Mg6TiO8 (Fm-3m, no. 225), -1.5% [001] uniaxial strain
functional: rigid-ion Morse (force field)
V/N: 10 Å³/atom

Pb3SnS4 (R-3m), at 4 GPa
functional: LDA
lowest zone-center optical phonon frequency (negative if imaginary): 48.84 cm^-1

Ga5AlAs4N2 (P3m1, no. 156)
functional: PET-OMAD-S (machine-learned potential)
stiffness matrix element C44: 35.14 GPa
Poisson's ratio (Hill): 0.315
Vickers hardness H_V from an empirical formula: 5.267 GPa
longitudinal sound velocity v_l (polycrystalline): 4.981 km/s
transverse acoustic velocity v_T in polycrystalline form: 2.587 km/s
Debye characteristic temperature from elastic data: 324.9 K

Zr4GaSiC2 (P-6m2, no. 187)
functional: HSE06
V/N: 16 Å³/atom